{"compound": "(001)-oriented polar orthorhombic Hf0.5Zr0.5O2 (space group Pca2_1) between short-circuited (110)-oriented molybdenum electrodes", "system": "8 cation monolayers of ordered alloy, misfit taken up by straining the bcc Mo, abrupt interfaces, no domain walls, 1/2 ML of H added at the top interface (ML = one per outermost cation), downward polarization referred to cubic fluorite", "method": "PBEsol on r2SCAN+rVV10 geometries", "remark": "not checked against measurements; includes any change in the interface's reconstruction", "energy change from the stoichiometric interface (relative to H2 at 0 K, uncorrected) [eV per H added]": -0.48}